Within r²SCAN, Ti2ZnC (space group R-3m) is found to have a mean net atomic charge of Ti from Bader analysis of 1.47 e, a mean net atomic charge of Zn from Bader analysis of -0.88 e and a mean net atomic charge of C from Bader analysis of -2.06 e.
Li2Be2S3 (space group C2/c) was studied in r²SCAN, where its formation energy from the elements equals -1.29 eV per atom.
Within r²SCAN+rVV10, C17H20AlNS (space group P-1) is found to have an energy separation between the two highest valence bands of 0.00 eV.
Na2CeWN4 (space group Pmn21) was studied in r²SCAN, where its mean net atomic charge of Na from Bader analysis equals 0.85 e, its mean net atomic charge of Ce from Bader analysis equals 2.07 e, its mean net atomic charge of W from Bader analysis equals 2.38 e and its mean net atomic charge of N from Bader analysis equals -1.54 e.
Within r²SCAN, Nb3Sb(PO4)6 (space group R3) is found to have an elastic tensor component C15 of -2.9 GPa.
Sr2NiPt3Sb4 (space group P-4m2) was studied in r²SCAN, where its Ni–Sb nearest-neighbor distance equals 2.66 Å, its Pt–Sb nearest-neighbor distance equals 2.66 Å and its Sr–Ni nearest-neighbor distance equals 3.44 Å.
Within HSE, ErPN2 (space group P21/m) (remark: 4f levels left out) is found to have a computed minimum direct band gap of 1.04 eV.
KGeClF2 (space group P21/m) was studied in r²SCAN, where its energy separation between the two highest valence bands equals 0.16 eV.
Within r²SCAN, melilite-type strontium magnesium disilicate is found to have a bulk/shear modulus ratio of 1.98, a longitudinal sound velocity of 6.56 km s⁻¹, a transverse speed of sound of 3.61 km s⁻¹, a mean sound speed of 4.02 km s⁻¹, a θD of 499 K and a κ_min of 1.3 W/m-K.
Na2Cu2MnTe4 (space group C2/m) was studied in r²SCAN, where its formation energy from the elements equals -0.54 eV per atom.
Ba3Co3(TeO6)(PO4)2 (space group P321) was studied in r²SCAN+U, where its effective mass of electrons in the (001) plane equals 0.59 mₑ and its electron effective mass along the c axis equals 0.68 mₑ.
Within r²SCAN, Ba2LaNbO6 (space group P21/c) is found to have a Nb–O nearest-neighbor distance of 2.00 Å, a La–O nearest-neighbor distance of 2.39 Å and a Ba–O nearest-neighbor distance of 2.70 Å.